Simulation summary

SrSc$_2$Se$_4$ (Pnma) / r²SCAN+rVV10 / incompressibility: 65 GPa